{"compound": "ScAl3", "space_group": "Pm-3m, no. 221", "system": "randomly distributed H interstitials, concentration of 2.9 per 100 lattice sites, starting from the MLIP-selected site", "method": "r2SCAN on PBEsol geometries", "remark": "the interstitials may not be on their most stable site", "approximate percentage of the projected density of states at EF on Sc atoms [%]": 70, "approximate percentage of the projected density of states at EF on Al atoms [%]": 30, "approximate percentage of the projected density of states at EF on H atoms [%]": 0.0}
{"compound": "YAl2", "space_group": "Fd-3m, no. 227", "system": "Al lattice sites left vacant at random, 5.9 defects per 100 lattice sites, i.e. 9% of the Al sublattice", "method": "r2SCAN on PBEsol geometries", "approximate percentage of the projected density of states at EF on Y atoms [%]": 85, "approximate percentage of the projected density of states at EF on Al atoms [%]": 15}
{"compound": "Rh", "space_group": "Fm-3m, no. 225", "system": "randomly distributed H interstitials, 5.8 defects per 100 lattice sites", "method": "r2SCAN on PBEsol geometries", "approximate percentage of the projected density of states at EF on Rh atoms [%]": 100, "approximate percentage of the projected density of states at EF on H atoms [%]": 0.0}
{"compound": "TiSi2", "space_group": "Fddd, no. 70", "system": "Ti randomly substituted for Si, 11.9 defects per 100 lattice sites, i.e. 18% of the Si sublattice", "method": "r2SCAN on PBEsol geometries", "remark": "a cell changed shape, which a film might not allow", "approximate percentage of the projected density of states at EF on Ti atoms [%]": 91, "approximate percentage of the projected density of states at EF on Si atoms [%]": 9}